Computed values

DFT-r2SCAN run on B8 barium oxide(112̄0), film 15.0 angstroms in thickness finished: ionization energy = 2.1 eV [lab value: BaO (Fm-3m): ionisation energy 5 eV (photoemission threshold)]